Simulation summary

Calculations on NaAg4Zn7In4Te16 in I-4 with HSEsol yield a calculated E_gap of 0.00 eV.
Calculations on Sc2Se5O13 in #2 with HSE06 yield a calculated E_gap of 4.50 eV.
With HSE06, we obtain for BeGa2S4 in #82 a calculated E_gap of 3.88 eV.
With r²SCAN, we obtain for TaAu5 in #12 a calculated E_gap of 0.00 eV.
Calculations on FeTeSe in P213 with HSE06 yield a calculated E_gap of 1.37 eV.
With HSE06, we obtain for Cu2MgSnS4 in I-42m a calculated E_gap of 1.48 eV. In the lab, it shows a band gap of 1.6 eV.
With HSEsol, we obtain for Zr7TiO16 in #1 a calculated E_gap of 4.82 eV.
With HSE06, we obtain for PN5S3F2 in #160 a calculated E_gap of 3.63 eV.
Calculations on AgHg2GaTe4 in #82 with HSE06 yield a calculated E_gap of 0.51 eV.
With HSE06, we obtain for HgGeTe in P3m1 a calculated E_gap of 0.00 eV.
With r²SCAN, we obtain for Ta3MnFe8 in R3m a calculated E_gap of 0.00 eV.
Calculations on NiSO4 (nickel sulfate) in #63 with HSE06 yield a calculated E_gap of 5.09 eV.
With G0W0 with spin-orbit coupling, we obtain for pyrochlore Y2Ge2O7 in Fd-3m a calculated E_gap of 5.84 eV.
Calculations on TlAl15As16S48 in Cm with HSE06 yield a calculated E_gap of 1.74 eV.
With HSE06, we obtain for SbAsTeSe2 in #160 a calculated E_gap of 0.25 eV.
With HSE06, we obtain for Rb2Pb2Te3 in #199 a calculated E_gap of 1.73 eV.
Calculations on Bi2InS4 in #55 with HSE06 yield a calculated E_gap of 0.00 eV.
Calculations on KGdPdO3 in #12 with HSE06 yield a calculated E_gap of 2.38 eV.
With r2SCANh, we obtain for MgZn7Ti8N16 in #1 a calculated E_gap of 3.43 eV.
Calculations on InHf4N3 in #194 with HSE06 yield a calculated E_gap of 0.00 eV.
Calculations on CuSn2As3 in #9 with HSE06 yield a calculated E_gap of 0.00 eV.
With HSE06, we obtain for RaGe7N10 in #7 a calculated E_gap of 3.74 eV.
With r²SCAN, we obtain for Na2BeSiO4 in #29 a calculated E_gap of 5.52 eV.
With HSE06, we obtain for Cu16Cd7GeSi8S32 in #8 a calculated E_gap of 2.32 eV.